Simulation summary

| Formula | Symmetry | System | Theory | Remark | Net spin on the atom (in its Voronoi cell) [electrons] | Net s spin on the atom (in its PAW sphere) [electrons] | Net p spin on the atom (in its PAW sphere) [electrons] | Net d spin on the atom (in its PAW sphere) [electrons] |
|---|---|---|---|---|---|---|---|---|
| diamond cubic Si | Fd-3m | B-Au pair (B_Si–Au_Si), charge 0, spin 1, about C1 symmetry, nucleus: Si with 3 Si at 2.34 to 2.37 Å and 1 Au at 2.49 Å, 4.07 Å from the atom with the most spin | HSE | the ground state is unsure | 0.252 | 0.016 | 0.090 | 0.003 |